formula & system & method & remark & isotropic ²³Na HFCC [MHz] & ²³Na axial hyperfine parameter b (with A∥ = a + 2b) [MHz] \\
\hline
periclase (magnesium monoxide) & lithium replacing magnesium next to sodium replacing magnesium, charge 0, spin 1, about C2v symmetry, nucleus: Na with 6 O at 2.20 to 2.27 Å, part of the defect, 2.27 Å from the atom with the most spin & HSE06 & HSE06, which gave the structure, may spread the hole too far; the isotropic part lacks core polarization & -3.71 & -1.06 \\